DFT results

## Ge(100)-(2×1):H with one H per dimer Ge atom, recoil ejection of GeH from the surface, kick along the outward normal to the group GeH as a whole, which has 3 Ge-Ge bonds to the surface and whose Ge lies 1.45 Å below the highest atom, 1.28 nm² cell at 0 K, one trajectory after a recoil of 8.04 eV
r2SCAN molecular dynamics results
normal kinetic energy of GeH at 121.57 fs: 1.38 eV
normal kinetic energy of GeH at 149.39 fs: 1.09 eV
normal kinetic energy of GeH at 181.88 fs: 0.82 eV